First-principles data

PbTiO3 (space group P21/m)
functional: r²SCAN+rVV10
in-plane conduction-band effective mass: 1.2 m0
electron DOS mass m_de: 5.8 m0
effective density of states in the conduction band at 300 K: 3.5e+20 cm⁻³
energy of the next conduction band above the lowest one: 0.00 eV
effective mass of holes: 1.4 m0
in-plane hole effective mass: 1.2 m0

LaY9In2 (space group P4/mmm)
functional: r2SCAN
maximum integrated spin magnetization within an atomic sphere: 0.48 μB

Sr3AlSb3 (space group Pnma), 121Sb Mössbauer spectrum
functional: r²SCAN+rVV10
⟨δ⟩ relative to InSb: 1.17 mm/s

Ca2Ni15Al2 (space group R-3m)
functional: r2SCAN
mean Bader atomic volume of calcium: 12.2 Å³
mean Bader atomic volume of nickel: 13.4 Å³
mean Bader atomic volume of aluminum: 7.1 Å³

Rh5ZnAl4 (space group P4/mmm)
functional: r2SCAN
mean atomic volume: 13.2 Å3/atom

TaSiSe (space group P4/nmm)
functional: r²SCAN+rVV10
V_zz at the Se nucleus: -1.19 ×10²¹ V/m²
asymmetry parameter of the electric field gradient at Se: 0.00

MnRu (space group Pm-3m)
functional: r2SCAN
interband ε_2 at 3 eV: 22
interband ε_2 at 5 eV: 10

SnV2O6 (space group C2/m)
functional: r2SCAN
ħω_p: 1.68 eV
rms electron group velocity at E_F: 2.69 ×10⁵ m/s
bulk resistivity × electron mean free path: 51.5 ×10⁻¹⁶ Ω m²
lowest plasma frequency ω_p: 0.56 eV
maximum Drude plasma frequency: 2.76 eV
ρλ product along the best axis: 19.8 ×10⁻¹⁶ Ω m²

NaCaFe2Cl8 (space group P-1)
functional: r²SCAN+U+rVV10
energy separation to the next valence band of the same spin: 0.98 eV

C8H6Cu2I2N2 (space group P21/c)
functional: r²SCAN+rVV10 shifted to the HSE06 gap
zero-frequency electronic refractive index: 2.17
clamped-ion dielectric permittivity ε(∞): 4.70
refractive index at 589 nm: 2.62
optical anisotropy Δn in the long-wavelength limit: 0.260
589 nm birefringence: 0.778
energy at which direct absorption first reaches 1 per micrometre: 1.88 eV

Sc6Rh5In (space group Immm)
functional: r2SCAN
R at λ = 450 nm: 32 %
R at λ = 550 nm: 35 %
R at λ = 633 nm: 50 %
R at λ = 650 nm: 53 %

Ta2Sb5S12 (space group C2/m)
functional: r²SCAN+rVV10
calculated bandgap: 0.00 eV

Na3MoBr7 (space group Cm)
functional: r²SCAN+U+rVV10
energy separation to the next valence band of the same spin: 0.01 eV

Y6Zn5Sn (space group Immm)
functional: r2SCAN
ħω_p: 2.89 eV
rms electron group velocity at E_F: 3.01 ×10⁵ m/s
bulk resistivity × electron mean free path: 19.8 ×10⁻¹⁶ Ω m²
lowest plasma frequency ω_p: 2.55 eV
maximum Drude plasma frequency: 3.18 eV
ρλ product along the best axis: 16.3 ×10⁻¹⁶ Ω m²

CaHfPt2 (space group P4/mmm)
functional: r2SCAN
unscreened Drude plasma frequency ħω_p: 5.46 eV
minimum unscreened ħω_p over polarizations: 4.89 eV
lowest bulk plasmon energy: 12.52 eV
localized surface plasmon resonance quality factor −ε_1/ε_2 at 633 nm: 0.61
solar absorptance of an opaque sample: 39 %
T_lum (film thickness 10 nm): 45 %

ordered CeBr2.5Cl0.5 (space group Pm)
functional: r²SCAN+U
Ce 5d orbital occupancy per atom: 1.6
Ce 4f orbital occupancy per atom: 1.2
occupied Ce 4f band center relative to the valence band maximum: -0.17 eV
Br 4p orbital occupancy per atom: 5.3
occupied Br 4p band center relative to the valence band maximum: -2.14 eV
Cl 3p orbital occupancy per atom: 5.4